compound; symmetry; system; method; remark; result
ScHfN; P3m1; -; r²SCAN; -; "average DOS within approximately ±0.2 eV of the Fermi level 0.672 states/eV per atom; average Fermi velocity 2.935 10⁵ m/s; ħω_p (directional average) 3.354 eV; unscreened plasma energy in the basal plane 3.715 eV; ħω_p,c 2.479 eV; directionally averaged resistivity–mean free path product 14.72 10⁻¹⁶ Ω m²"
BaLaPt2Bi2; #164; with the lattice vectors of BaLaNi2Bi2; HSE; -; average DOS within approximately ±0.2 eV of the Fermi level 0.251 states/eV per atom
orthorhombic copper germanide; -; -; vdW-DF3-opt1; -; average DOS within approximately ±0.2 eV of the Fermi level 0.279 states/eV per atom
La3CuAl3Ge2; #189; -; HSE; -; average DOS within approximately ±0.2 eV of the Fermi level 0.416 states/eV per atom
Si2GeSn; #156; P = 1.5 GPa; SCAN; -; average DOS within approximately ±0.2 eV of the Fermi level 0.091 states/eV per atom
CrNi2; #63; with the lattice vectors of WNi2; GGA-PBEsol; -; average DOS within approximately ±0.2 eV of the Fermi level 0.969 states/eV per atom
PtMnTe4; P2/m; -; r2SCAN+rVV10; not the ground state; "average DOS within approximately ±0.2 eV of the Fermi level 0.341 states/eV per atom; spin polarization ratio near the Fermi energy 57.06 %; max. atomic spin moment ms 3.859 μ_B"
Pt7Ag; #225; -; BLYP; -; average DOS within approximately ±0.2 eV of the Fermi level 1.317 states/eV per atom
Ga5N2As3; #160; with the lattice vectors of Ga5N2P3; HISS; -; average DOS within approximately ±0.2 eV of the Fermi level 0.033 states/eV per atom
EuAg5; #216; -; GGA-PBEsol; doubtful; average DOS within approximately ±0.2 eV of the Fermi level 1.051 states/eV per atom
MnFe2Pd3; P4/mmm; -; LDA (VWN); not the ground state; "average DOS within approximately ±0.2 eV of the Fermi level 0.748 states/eV per atom; spin polarization ratio near the Fermi energy -57.71 %; max. atomic spin moment ms 3.516 μ_B"
YScPd2; #225; with the lattice vectors of YScCu2; vdW-DF3-opt2; -; "average DOS within approximately ±0.2 eV of the Fermi level 0.658 states/eV per atom; average Fermi velocity 6.020 10⁵ m/s"
Hf3Te2; I4/mmm; +1.5% uniaxial strain along [100]; rev-vdW-DF2; -; "average DOS within approximately ±0.2 eV of the Fermi level 0.547 states/eV per atom; ΔE vs. the undeformed cell 1.597 meV atom⁻¹; uniaxial normal stress (compression negative) 1.433 GPa"
Ta3Mo3Pt2; #155; -; OFR2; -; average DOS within approximately ±0.2 eV of the Fermi level 0.999 states/eV per atom
TiHf3B4; #25; -; GAM; -; average DOS within approximately ±0.2 eV of the Fermi level 0.531 states/eV per atom
SrRuP; #129; -; LDA; -; average DOS within approximately ±0.2 eV of the Fermi level 0.555 states/eV per atom